With transition-state theory on r²SCAN+rVV10, we obtain for a single Cu adatom on one layer of pseudomorphic Pd on Ru(0001) (remark: not checked against measurements; the added element's arrangement is assumed) a single-path hopping rate in the most favourable direction at 25 °C of 4.3e+10 s⁻¹ and a single-path hopping rate in the most favourable direction at 100 °C of 9.2e+10 s⁻¹.
With transition-state theory on r²SCAN+rVV10, we obtain for an isolated Mo adatom on Mo(110) biaxially stretched by 3% (remark: not checked against measurements) a single-path hopping rate in the most favourable direction at 25 °C of 110 s⁻¹, a single-path hopping rate in the most favourable direction at 100 °C of 13000 s⁻¹, a single-path hopping rate in the most favourable direction at 250 °C of 2.7e+06 s⁻¹ and a single-path hopping rate in the most favourable direction at 400 °C of 5.4e+07 s⁻¹.
Calculations on an isolated Co adatom on Co(0001) with in-surface Zr at a concentration of 1/4 ML with transition-state theory on r²SCAN+rVV10 with RPBE's prefactor (remark: not checked against measurements; the added element's arrangement is assumed) yield a single-path hopping rate in the most favourable direction at 25 °C of 0.0011 s⁻¹, a single-path hopping rate in the most favourable direction at 100 °C of 1.7 s⁻¹, a single-path hopping rate in the most favourable direction at 250 °C of 7200 s⁻¹ and a single-path hopping rate in the most favourable direction at 400 °C of 750000 s⁻¹.
With transition-state theory on PBEsol with r²SCAN+rVV10's prefactor, we obtain for a single Al adatom on Si(100)-(2×1), with one H on each dimer atom (remark: the same calculation in r2SCAN+rVV10 missed its lab check on barriers) a single-path hopping rate in the most favourable direction at 25 °C of 5.7e+10 s⁻¹ and a single-path hopping rate in the most favourable direction at 100 °C of 1.2e+11 s⁻¹.
Calculations on Ru/Cu(100) (single adatom, 1.5% biaxial compression) with transition-state theory on RPBE with r²SCAN+rVV10's prefactor (remark: not checked against measurements) yield a single-path hopping rate in the most favourable direction at 25 °C of 1.3 s⁻¹, a single-path hopping rate in the most favourable direction at 100 °C of 410 s⁻¹, a single-path hopping rate in the most favourable direction at 250 °C of 300000 s⁻¹ and a single-path hopping rate in the most favourable direction at 400 °C of 1.1e+07 s⁻¹.
With transition-state theory on RPBE with r²SCAN+rVV10's prefactor, we obtain for a single Ru adatom on a (1×1) Ru monolayer on Ir(111) (remark: not checked against measurements; the added element's arrangement is assumed) a single-path hopping rate in the most favourable direction at 25 °C of 5400 s⁻¹, a single-path hopping rate in the most favourable direction at 100 °C of 310000 s⁻¹, a single-path hopping rate in the most favourable direction at 250 °C of 3.2e+07 s⁻¹ and a single-path hopping rate in the most favourable direction at 400 °C of 4.2e+08 s⁻¹.
Calculations on a single F adatom on Pd(111) with transition-state theory on r²SCAN+rVV10 with PBEsol's prefactor (remark: this method missed its lab check on barriers; the slab's magnetism may be an artefact) yield a single-path hopping rate in the most favourable direction at 25 °C of 8.2e+09 s⁻¹, a single-path hopping rate in the most favourable direction at 100 °C of 3.3e+10 s⁻¹, a single-path hopping rate in the most favourable direction at 250 °C of 1.6e+11 s⁻¹ and a single-path hopping rate in the most favourable direction at 400 °C of 3.9e+11 s⁻¹.
Calculations on a single O adatom on the W(110) surface with transition-state theory on RPBE with r²SCAN+rVV10's prefactor (remark: the same calculation in r2SCAN+rVV10 missed its lab check on barriers) yield a single-path hopping rate in the most favourable direction at 25 °C of 300000 s⁻¹, a single-path hopping rate in the most favourable direction at 100 °C of 9.3e+06 s⁻¹, a single-path hopping rate in the most favourable direction at 250 °C of 4.6e+08 s⁻¹ and a single-path hopping rate in the most favourable direction at 400 °C of 4e+09 s⁻¹.
Calculations on one Sn atom adsorbed on the Ta-terminated side of a clean θ-TaN(0001) slab with transition-state theory on RPBE with rev-vdW-DF2's prefactor (remark: the same calculation in r2SCAN+rVV10 missed its lab check on barriers) yield a single-path hopping rate in the most favourable direction at 25 °C of 4.5e+09 s⁻¹, a single-path hopping rate in the most favourable direction at 100 °C of 1.5e+10 s⁻¹ and a single-path hopping rate in the most favourable direction at 250 °C of 5.9e+10 s⁻¹.
Calculations on a single Ru adatom on a (1×1) Ru monolayer on Ta(110) with transition-state theory on r²SCAN+rVV10 (remark: not checked against measurements; the adatom is partly embedded, or the surface buckles under it; the slab's magnetism may be an artefact; the clean slab's structure differs between functionals; the added element's arrangement is assumed; the prefactor is assumed, and may be tenfold off) yield a single-path hopping rate in the most favourable direction at 25 °C of 30000 s⁻¹, a single-path hopping rate in the most favourable direction at 100 °C of 1.8e+06 s⁻¹, a single-path hopping rate in the most favourable direction at 250 °C of 2e+08 s⁻¹ and a single-path hopping rate in the most favourable direction at 400 °C of 2.9e+09 s⁻¹.
Calculations on a single Rh adatom on bare wurtzite ZnO(10-10) with transition-state theory on HSE06//r²SCAN+rVV10 with r²SCAN+rVV10's prefactor (remark: the same calculation in r2SCAN+rVV10 missed its lab check on barriers; only a scale, as the barrier is under 3 kT) yield a single-path hopping rate in the most favourable direction at 250 °C of 9.6e+10 s⁻¹ and a single-path hopping rate in the most favourable direction at 400 °C of 1.8e+11 s⁻¹.
Calculations on a W monomer on bare MgO(100) with transition-state theory on r²SCAN+rVV10 (remark: this method missed its lab check on barriers; assumes that the spin changes freely along the path) yield a single-path hopping rate in the most favourable direction at 25 °C of 1.5 s⁻¹, a single-path hopping rate in the most favourable direction at 100 °C of 470 s⁻¹, a single-path hopping rate in the most favourable direction at 250 °C of 340000 s⁻¹ and a single-path hopping rate in the most favourable direction at 400 °C of 1.3e+07 s⁻¹.
Calculations on a single Al adatom on monolayer MoS2 under 1.5% of biaxial tension with transition-state theory on rev-vdW-DF2 with r²SCAN+rVV10's prefactor (remark: the same calculation in r2SCAN+rVV10 missed its lab check on barriers) yield a single-path hopping rate in the most favourable direction at 25 °C of 4.7e+08 s⁻¹, a single-path hopping rate in the most favourable direction at 100 °C of 2.9e+09 s⁻¹, a single-path hopping rate in the most favourable direction at 250 °C of 2.4e+10 s⁻¹ and a single-path hopping rate in the most favourable direction at 400 °C of 7.7e+10 s⁻¹.
With transition-state theory on PBEsol, we obtain for a single Mo adatom on two layers of pseudomorphic Cu on Rh(111) (remark: not checked against measurements; the adatom is metastable, as it's lower once it enters or rearranges the surface; a lower route may have been missed; functionals disagree on its spin; the added element's arrangement is assumed; only a scale, as the barrier is under 3 kT) a single-path hopping rate in the most favourable direction at 250 °C of 5.1e+11 s⁻¹ and a single-path hopping rate in the most favourable direction at 400 °C of 9.2e+11 s⁻¹.
With transition-state theory on RPBE with r²SCAN+rVV10's prefactor, we obtain for a single Cu adatom on TiN(111), with a full layer of O in the places of the next N, and H on one O in three (remark: the same calculation in r2SCAN+rVV10 missed its lab check on barriers; the adatom is only metastable, as it can react with the surface; an idealized termination) a single-path hopping rate in the most favourable direction at 25 °C of 2.9e+10 s⁻¹, a single-path hopping rate in the most favourable direction at 100 °C of 8.9e+10 s⁻¹ and a single-path hopping rate in the most favourable direction at 250 °C of 3.2e+11 s⁻¹.